SrInIO6 (P-31c)
functional: Boltzmann equation in r²SCAN
relative coherence contribution to the lattice thermal conductivity at 300 K (BTE, r2SCAN): 3.85 %
lattice thermal conductivity anisotropy ratio κ_max/κ_min at 300 K (BTE, r2SCAN): 1.86
lattice thermal conductivity along the least conductive direction at 300 K (BTE, r2SCAN): 3.26 W/(m·K)
mean relative phonon linewidth at 300 K (BTE, r2SCAN): 1.57 %
average lattice thermal conductivity at 300 K (r2SCAN): 5.1 W/(m·K)

tetragonal ordered CdSn0.5Ge0.5P2 (I-4)
functional: Boltzmann equation in r²SCAN+rVV10
relative coherence contribution to the lattice thermal conductivity at 300 K (BTE, r2SCAN): 0.39 %
lattice thermal conductivity anisotropy ratio κ_max/κ_min at 300 K (BTE, r2SCAN): 1.10
lattice thermal conductivity along the least conductive direction at 300 K (BTE, r2SCAN): 12.60 W/(m·K)
mean relative phonon linewidth at 300 K (BTE, r2SCAN): 0.56 %
average lattice thermal conductivity at 300 K (r2SCAN+rVV10): 13.5 W/(m·K)